Q: What does DFT (PBEsol) give for Fe substituting for Ga (site 3 of 5) in Ga5AlAs3Sb3 in Pm (1 in 10) (remark: doubtful: the moment doesn't fit the electron count, so bands are partly filled on this k-mesh)?
A: The calculated energy of the lowest unoccupied state relative to the highest occupied state is 0.000 eV.

Q: What does HSE06 hybrid DFT give for Ba at the Ca position (BaCa) in orthorhombic CaSr₅ in #59 (1 in 4)?
A: The calculated energy of the lowest unoccupied state relative to the highest occupied state is 0.000 eV.

Q: What does HSE06 hybrid DFT give for Bi at the Pb position (BiPb) (site 2 of 2) in trigonal Pb₂NaRbAs₂ in #156 (1 in 8)?
A: The calculated energy of the lowest unoccupied state relative to the highest occupied state is 0.000 eV.

Task: estimate the HSE06 hybrid DFT result for Cd at the Ga position (CdGa) in SC16 gallium(III) arsenide in #205 (1 in 16).
Answer: calculated energy of the lowest unoccupied state relative to the highest occupied state 0.000 eV

Q: What does HSE06 hybrid DFT give for a neutral S-site vacancy (VS) (site 2 of 4) in triclinic BiScS₂ in #1 (32-atom cell)?
A: The calculated energy of the lowest unoccupied state relative to the highest occupied state is 0.000 eV.

Task: estimate the DFT (PBEsol) result for a neutral C-site vacancy (VC) (site 5 of 7) in monoclinic Si₅C₇ in #6 (24-atom cell).
Answer: calculated energy of the lowest unoccupied state relative to the highest occupied state 0.000 eV

Task: estimate the HSE06 hybrid DFT result for a neutral O-site vacancy (VO) (site 6 of 6) in monoclinic SmCa₄B₃O₁₀ in #8 (36-atom cell).
Answer: calculated energy of the lowest unoccupied state relative to the highest occupied state 1.405 eV, total spin moment per cell 10 μB and largest atomic spin magnetic moment 4.907 μB

Task: estimate the HSE06 hybrid DFT result for orthorhombic SmSeO₃Cl in #62.
Answer: calculated energy of the lowest unoccupied state relative to the highest occupied state 3.852 eV and largest atomic spin magnetic moment 4.873 μB

Task: estimate the DD-RSH-CAM result for Pd substituting for Ta (site 1 of 2) in BiTaO4 in P-1 (1 in 4).
Answer: calculated energy of the lowest unoccupied state relative to the highest occupied state 1.661 eV, total spin moment per cell 1 μB and largest atomic spin magnetic moment 0.398 μB

Q: What does r2SCAN meta-GGA give for Zn at the In position (ZnIn) (site 3 of 3) in tetragonal ordered In₀.₇₅Ga₀.₂₅As in #115 (1 in 12)?
A: The calculated energy of the lowest unoccupied state relative to the highest occupied state is 0.000 eV.

Task: estimate the HSE06 hybrid DFT result for Ga substituting for Zn (site 1 of 7) in MgZn7O8 in R3m (1 in 21).
Answer: calculated energy of the lowest unoccupied state relative to the highest occupied state 0.000 eV

Task: estimate the AM05 result for triclinic Sn₃Si₅C₂Ge₆ in #1.
Answer: calculated energy of the lowest unoccupied state relative to the highest occupied state 0.000 eV

Q: What does DFT-LDA give for monoclinic ordered Sn₀.₆Ge₀.₂Si₀.₂ in #8?
A: The calculated energy of the lowest unoccupied state relative to the highest occupied state is 0.000 eV.

Q: What does r2SCAN meta-GGA give for a neutral Ga-site vacancy (VGa) (site 6 of 6) in trigonal Ga₆As₅Sb in #156 (36-atom cell)?
A: The calculated energy of the lowest unoccupied state relative to the highest occupied state is 0.000 eV.

Task: estimate the r2SCAN+SOC result for Cl at the Se position (ClSe) in tetragonal lead diselenide in #140 (1 in 16).
Answer: calculated energy of the lowest unoccupied state relative to the highest occupied state 0.000 eV

Task: estimate the HSE06 hybrid DFT result for vanadium at the Ti position (site 1 of 2) in trigonal TiSi₃C₄ in #156 (25% V).
Answer: calculated energy of the lowest unoccupied state relative to the highest occupied state 0.000 eV, total spin moment per cell 1 μB and largest atomic spin magnetic moment 0.810 μB

Q: What does DFT (PBEsol) give for trigonal GaIn₅P₂As₄ in #156?
A: The calculated energy of the lowest unoccupied state relative to the highest occupied state is 0.000 eV.

Task: estimate the HISS result for Cl substituting for O (site 3 of 4) in Cu3Nb2O8 in P-1 (12.5% Cl) (remark: not the ground state).
Answer: calculated energy of the lowest unoccupied state relative to the highest occupied state 1.583 eV, total spin moment per cell 2 μB and largest atomic spin magnetic moment 0.808 μB

Q: What does HSE06 hybrid DFT give for a neutral Hf interstitial in Hf2ZrGeO8 in I-42m (24-atom cell)?
A: The calculated energy of the lowest unoccupied state relative to the highest occupied state is 1.620 eV.

Q: What does DFT (PBEsol) give for a neutral P-site vacancy (VP) in tetragonal Al₂In₂PSb₃ in #115 (32-atom cell)?
A: The calculated energy of the lowest unoccupied state relative to the highest occupied state is 0.000 eV.

Task: estimate the r2SCAN meta-GGA result for Ge at the Sb position (GeSb) (next to 4 In) in orthorhombic AlIn₃As₂Sb₂ in #25 (1 in 8).
Answer: calculated energy of the lowest unoccupied state relative to the highest occupied state 0.000 eV

Q: What does DFT (PBEsol) give for Bi at the As position (BiAs) (8-fold site) in monoclinic niobium diarsenide in #12 (1 in 24)?
A: The calculated energy of the lowest unoccupied state relative to the highest occupied state is 0.000 eV.

Q: What does DFT-LDA give for a neutral Cd-on-Hg antisite (site 2 of 2) in Cd2HgSe3 in R3 (24-atom cell)?
A: The calculated energy of the lowest unoccupied state relative to the highest occupied state is 0.000 eV.

Q: What does HSE06 hybrid DFT give for Al at the Ga position (Al_Ga) (8-fold site) in tetragonal Ga₃VTi₄ in #139 (1 in 12)?
A: The calculated energy of the lowest unoccupied state relative to the highest occupied state is 0.000 eV.